{"compound": "CH", "space_group": "P-3m1", "method": "diffusion Monte Carlo on cohesion (with LDA's fixed nodes, against r2SCAN)", "change in cohesive energy on going from DFT to diffusion QMC [eV atom⁻¹]": 0.06}
{"compound": "Ca(BrO3)2", "space_group": "Fdd2", "method": "diffusion Monte Carlo on cohesion (with LDA's fixed nodes, against r2SCAN)", "change in cohesive energy on going from DFT to diffusion QMC [eV atom⁻¹]": -0.17}
{"compound": "orthorhombic CsSrBr₃", "space_group": "Pnma", "method": "diffusion Monte Carlo on cohesion (with LDA's fixed nodes, against r2SCAN)", "change in cohesive energy on going from DFT to diffusion QMC [eV atom⁻¹]": 0.10}
{"compound": "tetragonal CaBr₂F₈", "space_group": "P4/mcc", "method": "diffusion Monte Carlo on cohesion (with LDA's fixed nodes, against r2SCAN+rVV10)", "change in cohesive energy on going from DFT to diffusion QMC [eV atom⁻¹]": -0.28}
{"compound": "monoclinic B₄N₄Se₃", "space_group": "P2", "method": "diffusion Monte Carlo on cohesion (with LDA's fixed nodes, against r2SCAN)", "change in cohesive energy on going from DFT to diffusion QMC [eV atom⁻¹]": -0.03}
{"compound": "rock-salt BaO", "method": "diffusion Monte Carlo on cohesion (with LDA's fixed nodes, against r2SCAN)", "change in cohesive energy on going from DFT to diffusion QMC [eV atom⁻¹]": -0.08}
{"compound": "monoclinic BrF₅", "space_group": "P2₁/c", "method": "diffusion Monte Carlo on cohesion (with LDA's fixed nodes, against r2SCAN+rVV10)", "change in cohesive energy on going from DFT to diffusion QMC [eV atom⁻¹]": -0.30}
{"compound": "hieratite (K₂SiF₆)", "method": "diffusion Monte Carlo on cohesion (with LDA's fixed nodes, against r2SCAN)", "change in cohesive energy on going from DFT to diffusion QMC [eV atom⁻¹]": 0.03}
{"compound": "Cs26Al2P6Te7", "space_group": "P-3", "method": "diffusion Monte Carlo on cohesion (with LDA's fixed nodes, against r2SCAN)", "change in cohesive energy on going from DFT to diffusion QMC [eV atom⁻¹]": 0.08}
{"compound": "cubic BAs", "space_group": "F-43m", "method": "diffusion Monte Carlo on cohesion (with LDA's fixed nodes, against r2SCAN)", "change in cohesive energy on going from DFT to diffusion QMC [eV atom⁻¹]": 0.01}
{"compound": "orthorhombic MgBeH₄", "space_group": "Pnma", "method": "diffusion Monte Carlo on cohesion (with LDA's fixed nodes, against r2SCAN)", "change in cohesive energy on going from DFT to diffusion QMC [eV atom⁻¹]": -0.07}
{"compound": "orthorhombic Li₅PS₄Cl₂", "space_group": "Amm2", "method": "diffusion Monte Carlo on cohesion (with LDA's fixed nodes, against r2SCAN)", "change in cohesive energy on going from DFT to diffusion QMC [eV atom⁻¹]": 0.05}
{"compound": "tetragonal K₂CaZr(C₂O₄)₄·8H₂O", "space_group": "I4̄", "method": "diffusion Monte Carlo on cohesion (with LDA's fixed nodes, against r2SCAN)", "change in cohesive energy on going from DFT to diffusion QMC [eV atom⁻¹]": -0.04}
{"compound": "β-Si₃N₄", "method": "diffusion Monte Carlo on cohesion (with LDA's fixed nodes, against r2SCAN)", "change in cohesive energy on going from DFT to diffusion QMC [eV atom⁻¹]": 0.07}
{"compound": "monoclinic MgB₂O₄", "space_group": "P2₁/c", "method": "diffusion Monte Carlo on cohesion (with LDA's fixed nodes, against r2SCAN)", "change in cohesive energy on going from DFT to diffusion QMC [eV atom⁻¹]": -0.06}
{"compound": "monoclinic LiBe₃BO₅", "space_group": "P2₁", "method": "diffusion Monte Carlo on cohesion (with LDA's fixed nodes, against r2SCAN)", "change in cohesive energy on going from DFT to diffusion QMC [eV atom⁻¹]": -0.13}
{"compound": "TeO2", "space_group": "Pbcn", "method": "diffusion Monte Carlo on cohesion (with LDA's fixed nodes, against r2SCAN)", "change in cohesive energy on going from DFT to diffusion QMC [eV atom⁻¹]": -0.24}